DFT results

Cr2SnF8 (space group P-1) by r2SCAN => elastic shear modulus 21 GPa, Young's modulus E 49 GPa
ZrGeTe (space group No. 129) by r2SCAN => elastic shear modulus 34 GPa, Young's modulus E 80 GPa
In2(CN2)3 (space group P321) by r2SCAN => elastic shear modulus 26 GPa, Young's modulus E 70 GPa
HfPO3N (space group No. 76) by r2SCAN => elastic shear modulus 107 GPa, Young's modulus E 278 GPa
ScGe2 (scandium digermanide) (space group No. 63) by LDA => elastic shear modulus 69 GPa, Young's modulus E 167 GPa
Au5NiCa6 (space group No. 123) by r2SCAN => elastic shear modulus 24 GPa, Young's modulus E 62 GPa
Hf6Y5La2N15 (space group No. 12) by r2SCAN => elastic shear modulus 105 GPa, Young's modulus E 264 GPa
Co5FeGe3 (space group No. 193) by r2SCAN => elastic shear modulus 57 GPa, Young's modulus E 156 GPa
ZnYF5 (space group No. 15) by r2SCAN => elastic shear modulus 35 GPa, Young's modulus E 94 GPa
Sr4Ba2C9 (space group No. 12) by r2SCAN => elastic shear modulus 23 GPa, Young's modulus E 61 GPa
W2C (ditungsten carbide) (space group No. 58) by r2SCAN => elastic shear modulus 177 GPa, Young's modulus E 454 GPa; vs observed: W2C (phase not stated): Young's modulus 420 GPa (293 K)
Zn2Rh4Ta (space group No. 65) by r2SCAN => elastic shear modulus 106 GPa, Young's modulus E 269 GPa